rVV10 gives LiPbRhZr (space group F-43m) (remark: doubtful) a directionally averaged hole effective mass (harmonic mean) of 0.949 m0.
LDA predicts that CdRh7 (space group Fm-3m) has a density of states within about 0.2 eV of the Fermi energy of 1.226 states/eV per atom.